Simulation summary

AuCu$_2$ in P$\bar{3}$m1, no. 164, (11$\bar{2}$0) slab, film 5.6 angstroms in thickness
functional: DFT (PBE)
surface energy: 1.11 J/m2

L11 PtCu, (10$\bar{1}$0) slab, film 3.9 angstroms in thickness
functional: vdW-DF-C09
remark: doubtful: it includes the strain energy of another functional's geometry
surface energy: 2.47 J/m2